Al5AuPtSr in Imm2, orthorhombic, (100) facet, 4.1 Å thick by r²SCAN+D3(BJ)-ATM -> workfunction 3.78 eV
TaV2N in C2/m, (010) surface, 6.5 Å film by TM -> workfunction 4.42 eV
Rh4InSe8 in F-43m, (001) surface, 15.8 Å film by HSE -> workfunction 5.66 eV
Cu11Al in P-62m, (10-10) surface, 7.6 Å film by r²SCAN+D3(BJ) -> workfunction 4.43 eV
VCoGe in Pnma, (100) surface, 11.9 Å film by r²SCAN+rVV10 -> workfunction 4.09 eV
Al2GaPdRh2Hf3 in Amm2, orthorhombic, (010) facet, 6.2 Å thick by r²SCAN+D3(BJ)-ATM+SOC -> workfunction 4.21 eV
Nb2HfTe6 in C2/m, monoclinic, 2D slab, 1-layer by HSE06+D3(BJ) -> workfunction 4.90 eV
Cu5Ni2Co in R3m, rhombohedral, (11-20) facet, 3.7 Å thick by r²SCAN -> workfunction 4.36 eV
HfNb2MoC4 in C2/m, (010) surface, 7.9 Å film by BEEF-vdW -> workfunction 4.03 eV
AuMoV2 in P4/mmm, tetragonal, (110) facet, 11.0 Å thick by WC -> workfunction 4.72 eV
VHfTaC3 in I4mm, (110) surface, 6.6 Å film by HSE -> workfunction 3.40 eV
MnY6As2 in P-62m, hexagonal, (10-10) facet, 6.7 Å thick by GGA-PBEsol -> workfunction 2.95 eV